DFT results

Al2Cu3Co3 [Amm2, no. 38], biaxially strained by +1.5% in the (001) plane / WC / net moment: 0.3 μB/atom